1. Ca2FeRh3 in R-3m: SevenNet-0 (machine-learned potential) (remark: not the ground state) formation energy -0.37 eV per atom
2. MoCoSi4 in R-3m, No. 166: SCAN (remark: doubtful: it includes the strain energy of another functional's geometry) formation energy -0.19 eV per atom
3. Si2CSn in Pmm2, No. 25: PET-OMat-S (machine-learned potential) formation energy 0.77 eV per atom
4. YFe2NiGa4 in R-3m, No. 166: r2SCAN+rVV10 formation energy -0.27 eV per atom
5. SrPbIn2Al2Te8 in P422, No. 89: WC (remark: doubtful: it includes the strain energy of another functional's geometry) formation energy -0.56 eV per atom
6. Co2Pt5Pd3Si5 in R3m, No. 160: PBEsol formation energy -0.21 eV per atom
7. Ag3NbS3Te in R3m, No. 160: r2SCAN formation energy -0.52 eV per atom
8. Nb2W5 in R-3m, No. 166: MACE-MPA-0 (machine-learned potential) formation energy -0.06 eV per atom
9. CuZnO2 in P3m1, No. 156: SevenNet-l3i5 (machine-learned potential) formation energy -0.87 eV per atom
10. K2CrSe2 in Ibam, No. 72: PET-OMat-S (machine-learned potential) (remark: not the ground state) formation energy -0.81 eV per atom
11. In3Ga4AlN8 in Pm, No. 6: LDA (remark: doubtful: it includes the strain energy of another functional's geometry) formation energy -0.62 eV per atom
12. Ge3Sn8C in P3m1, No. 156: HSE06 (remark: doubtful: it includes the strain energy of another functional's geometry) formation energy 0.33 eV per atom
13. Fe2GaSi in P4/mmm, No. 123: r2SCAN formation energy -0.07 eV per atom
14. Mo3Al4 in I4/mmm, No. 139: PBEsol formation energy -0.17 eV per atom
15. Au2GaSn2 in Cmc2_1, No. 36: rev-vdW-DF2 (remark: doubtful: it includes the strain energy of another functional's geometry) formation energy -0.11 eV per atom
16. YIr2P2 in P4/nmm: r2SCAN formation energy -1.11 eV per atom